HSE06 at r²SCAN's lattice run on HfO2 (Pca21), Zr on Hf's site next to interstitial H, charge +1, C1 symmetry finished: hydrogen–oxygen bond distance in the defect center = 0.970 Å, H···A distance (A = nearest acceptor faced by the defect H, here O) = 1.977 Å
transition-state theory with Eckart tunneling on ωB97M-V//ωB97X-D3(BJ) run on gas-phase protolysis Ru(CH2CHCH2)2(cod) + HI → Ru(CH2CHCH2)(cod)I + CH3CHCH2, cod: 1,5-cyclooctadiene (remark: this method missed its lab check on rates) finished: log₁₀ of the second-order rate constant (cm³ molecule⁻¹ s⁻¹) in the infinite-pressure limit at 100 °C = -19.4, log₁₀ of the second-order rate constant (cm³ molecule⁻¹ s⁻¹) in the infinite-pressure limit at 200 °C = -18.2, log₁₀ of the second-order rate constant (cm³ molecule⁻¹ s⁻¹) in the infinite-pressure limit at 300 °C = -17.4, log₁₀ of the second-order rate constant (cm³ molecule⁻¹ s⁻¹) in the infinite-pressure limit at 400 °C = -16.9
r²SCAN+rVV10 on r²SCAN geometries run on an extra Ag atom in amorphous HfO2, charge +1, Fermi level at mid-gap, mean over cells' lowest sites (remark: not checked against measurements; a learned potential made the glass; the glass settled further in some cells) finished: solution energy with bulk silver as the reference state = 1.08 eV, solution energy relative to a free Ag atom = -2.09 eV
r2SCAN run on alpha-quartz SiO2 (No. 154), (F_{i} + S_{O}) complex, lowest formation energy configuration for each q (remark: not checked against measurements) finished: (+1/0) CTL above the VBM = 1.34 eV, dε(+1/0)/dP, referenced to the VBM = 97 meV/GPa, ∂(E_CBM − ε(+1/0))/∂P = -4 meV/GPa
r²SCAN+rVV10 run on initially bare MgO(100), after replacing 5.7 O per nm² by S, reaction O(surface) + 1/2 S2(g) → S(surface) + 1/2 O2(g), 1.41 nm² cell (remark: not checked against measurements; a rebuilt layer, which a real surface needn't reach) finished: mean reaction energy between zero coverage and this coverage = 2.39 eV
r²SCAN with semicore states run on indium gallium oxide (amorphous, 2 In per 1 Ga), Ga atom (bonded to 5 O at 1.87 to 2.04 Å), undefected host, quenched structure no. 5 (remark: such values missed their lab check; a learned potential made the glass) finished: nuclear quadrupole coupling constant C_Q of ⁷¹Ga = 17.5 MHz
r²SCAN ΔSCF on r²SCAN+rVV10 geometries run on silicon (100) surface (2×1) whose dimers each carry one hydrogen atom and one OH group, with all the groups on the same side of the row, Si atom (bonded to 2 F, and to O of the surface) of intact adsorbed SiF2, surface coverage 0.85 nm⁻² (remark: not checked against measurements; the surface is metastable, as it has a lower form; at best metastable, as a reacted form is lower) finished: Si 2p3/2 binding energy shift relative to Si bonded to 2 F in gas-phase SiF2 = -3.62 eV, initial-state component of the Si 2p3/2 binding energy shift with respect to Si coordinated by 2 F atoms in gaseous SiF2 = -1.24 eV, Si 2p3/2 core-level shift minus its initial-state part, relative to Si bonded to 2 F in gas-phase SiF2 = -2.38 eV
LAK on r²SCAN+rVV10 geometries run on hexagonal MoS2 (2H, P63/mmc) with 12.5% Ti occupancy of the Mo site (2.3×10²¹ Ti atoms/cm³), non-SOC calculation, bulk layered phase, ordered array of charge-neutral dopants, undoped lattice constants from r2SCAN+rVV10 (remark: the same calculation in HSE06 missed its lab check) finished: computed host band gap change from the same number of free holes alone (jellium countercharge, no dopant atoms) = 0.013 eV, optical effective mass of the undoped host with the same number of holes in a jellium background = 1.11 mₑ, unscreened intraband plasma energy ħω_p of the undoped host cell charged with an equal number of holes in jellium = 2.39 eV